HfRu3C (space group Pm-3m), Zr substituting for Hf, 1 in 8
functional: PBEsol
substitution energy: 0.12 eV

(010)-oriented monoclinic Au<sub>3</sub>GaSn surface (space group #11), 4.2 Å slab
functional: HSE06
density of states within about 0.2 eV of the Fermi level: 0.317 states/eV per atom

HfZrBiSb, (11-20) slab, approx. thickness 10 Å, As instead of the outermost Bi
functional: PBEsol
density of states within about 0.2 eV of the Fermi level: 0.715 states/eV per atom

Ti4Co7Ge6 (space group Im-3m), Zr substituting for Ti, 1 in 8
functional: SG4
substitution energy: -0.34 eV

monoclinic CsAuSe<sub>2</sub>S (space group #15), neutral missing S atom, 30-atom cell, chemical potentials of the pure elements
functional: SCAN+rVV10
remark: doubtful: it includes the strain energy of another functional's geometry
formation energy: 0.54 eV

GeSiC (space group Cm), (010) surface, 6.6 Å film
functional: r2SCAN
density of states within about 0.2 eV of the Fermi level: 0.312 states/eV per atom

(100)-oriented tetragonal Sr<sub>2</sub>Pd<sub>4</sub>As<sub>3</sub> surface (space group #119), 4.3 Å slab
functional: r²SCAN+D3(BJ)-ATM
remark: doubtful
density of states within about 0.2 eV of the Fermi level: 0.677 states/eV per atom

NiGeO3 (space group R-3), (0001) surface, 13.6 Å film
functional: r2SCAN
largest spin moment on one atom: 1.682 μB